At the rVV10+SOC level, Cd1 Pb1 Se2 in P$\bar{4}$m2, #115 shows a ΔH$_{f}$ of -0.38 eV per atom.
According to r2SCAN, B1 AgCl (-1.6% strain applied along the [111] axis) has a lowest zone-center optical phonon frequency (negative if imaginary) of 111.7 cm^-1, a relative permittivity ε$_{r}$ (electronic contribution, averaged over directions) of 4.531, a mean long-wavelength refractive index of 2.129 and a n$_{e}$ − n$_{o}$ of -0.015. Experimentally, unstrained AgCl (Fm-3m) has an electronic permittivity of 4 (table mostly at 300 K) and a refractive index of 2.0638 (at 600 nm, 297.05 K).
According to HSE06, Ga1 Zr3 in P6$_{3}$/mmc, #194 has a calculated band-gap energy of 0.00 eV.
At the HISS level, Al6WO12 in R-3 shows a calculated band-gap energy of 5.59 eV.
According to PBEsol, Mg2 S1 Te6 Zn5 in R3m, #160 (remark: without LO-TO splitting) has a maximum zone-center phonon frequency (no LO-TO splitting) of 366 cm^-1.
According to rVV10, Cl4 S1 Se3 Y4 in Fmm2, #42 (under +2.25% shear between [100] and [001]) (remark: without LO-TO splitting) has a maximum zone-center phonon frequency (no LO-TO splitting) of 271 cm^-1.
At the HSE06 level, GdNbO4 in I41/amd (on the lattice of GdVO4) (remark: without LO-TO splitting) shows a maximum zone-center phonon frequency (no LO-TO splitting) of 988 cm^-1.
According to HSEsol+SOC, SrPbCu2O2Se2 in P3m1 (on the lattice of SrPbCu2O2S2) has a DOS near E$_{F}$ (about ±0.2 eV) of 0.469 states/eV per atom.
According to N12, As3 In4 P1 in Cm, #8 has a mean atomic volume of 27.2 Å^3/atom.
At the PBEsol level, TiNbC2 in R3m shows a DOS near E$_{F}$ (about ±0.2 eV) of 0.468 states/eV per atom, a Fermi velocity averaged over the Fermi surface of 3.253 10⁵ m/s, an arithmetic mean of the Voigt and Reuss shear moduli of 157.7 GPa, a Hill Young's modulus E$_{H}$ of 397.6 GPa, a C$_{11}$ of 485.9 GPa and a C$_{12}$ of 154.2 GPa.
According to r2SCAN+rVV10, 1T-TiS$_{2}$ (-1% strain applied along the [11$\bar{2}$0] axis) (remark: doubtful: the gap is so narrow that the bands may be crossed or inverted) has a calculated minimum vertical band gap of 0.549 eV.
At the HSE06 level, H4 Lu2 S2 Sr1 in I4/mmm, #139 (+1% strain applied along the [100] axis) (remark: without LO-TO splitting) shows a maximum zone-center phonon frequency (no LO-TO splitting) of 1128 cm^-1.
According to PET-MAD-S 1.6 (machine-learned potential), S3 Sn2 Sr1 in P$\bar{3}$m1, #164 has a ΔH$_{f}$ of -1.09 eV per atom.
At the HSE06 level, Rb2AsF5 in I4mm shows a ΔH$_{f}$ of -2.55 eV per atom.
At the HSE06 level, MgZn4S4Se in R3m (+2% biaxial strain in the (0001) plane) shows a calculated minimum vertical band gap of 2.756 eV.
According to SevenNet-l3i5 (machine-learned potential), Al1 In5 P4 Sb2 in P3m1, #156 (+1.5% strain applied along the [1$\bar{1}$00] axis) (remark: without LO-TO splitting) has a maximum zone-center phonon frequency (no LO-TO splitting) of 408 cm^-1.
At the r2SCAN+D4+SOC level, Ag2 Al1 Ga1 Se4 in I$\bar{4}$2m, #121 shows a ΔH$_{f}$ of -0.59 eV per atom.
At the PET-MAD-S 1.6+D3(BJ) (machine-learned potential) level, S1 Sb6 Se2 Zn3 in Cm, #8 shows a bulk modulus K of 38 GPa.
At the SevenNet-0 (machine-learned potential) level, Ga1 O2 Sc1 Se1 in P4mm, #99 shows a mean atomic volume of 15.9 Å^3/atom.
At the r2SCAN level, rutile (TiO$_{2}$) (at 2.5 gigapascals) (remark: doubtful) shows a lowest zone-center optical phonon frequency (negative if imaginary) of 90.57 cm^-1.
According to PET-OMat-S (machine-learned potential), LiNbO2 in P63/mmc (+2.4% biaxial strain in the (11-20) plane) has a strain-induced change in total energy of 9.623 meV per atom and an average in-plane stress (tensile positive) of 6.460 GPa.
According to r2SCAN+rVV10, Cr4 V1 Zr1 in F$\bar{4}$3m, #216 has a DOS near E$_{F}$ (about ±0.4 eV) of 0.756 states/eV per atom and a formation energy referenced to the Fd$\bar{3}$m phases of ZrCr$_{2}$ and VCr$_{2}$ of 23.82 meV per atom.
According to PBEsol, MgHfPtPd in F-43m (remark: without LO-TO splitting) has a maximum zone-center phonon frequency (no LO-TO splitting) of 272 cm^-1.
According to r2SCAN, Hf1 Nb2 in Cmmm, #65 (lattice parameters set to TaNb$_{2}$ values) has an average nearest-neighbor distance ⟨d$_{NN}$⟩ of 2.783 angstrom and a mean distance between the hafnium site and the 8 closest atoms of 2.911 angstrom.